Q: What does PBEsol on HSE06 geometries give for the complex formed by zinc on the tin site and an oxygen vacancy in rutile SnO2 (charge +1, spin 1/2, about Cs symmetry, nucleus: Sn with 6 O at 2.04 to 2.08 Å, 4.77 Å from the atom with the most spin, mean of 2 alike) (remark: the isotropic part lacks core polarization)?
A: The isotropic ¹¹⁹Sn hyperfine coupling a is 27.5 MHz and the axial ¹¹⁹Sn hyperfine coupling b (A∥ = a + 2b) is -0.77 MHz.